The (1 0 0) facet of GeO4Si in Cmmm (slab thickness = 6.1 Å) was studied in r²SCAN, where its theoretical band gap equals 4.1 eV. The (0001) facet of epsilon-indium sulfide (slab thickness = 11.7 Å) was studied in RPBE, where its theoretical band gap equals 1.0 eV. When bulk In2S3 (β, I41/amd) is measured, the band gap is 2.0 eV (direct). tetragonal calcium carbide was studied in HSE06@PBE, where its theoretical band gap equals 2.6 eV. The (010) surface of Ti3CrN4 in C2/m (7.4 Å film) was studied in PBEsol, where its theoretical band gap equals 0.0 eV. Mg3O2S2Zn in Cmmm was studied in HSE06@PBE, where its theoretical band gap equals 3.7 eV. Within r²SCAN+rVV10, AlCoCuW in P4mm is found to have a theoretical band gap of 0.0 eV. The (0 0 1) facet of rock-salt zinc oxide (slab thickness = 6.5 Å) was studied in HSE06@PBE, where its theoretical band gap equals 2.3 eV. Experiment gives ZnO (phase not stated) a band gap of 3.4 eV (intrinsic, undoped). The (0001) facet of AgS3Ti3 in P63/mmc (slab thickness = 6.7 Å) was studied in LDA, where its theoretical band gap equals 0.0 eV.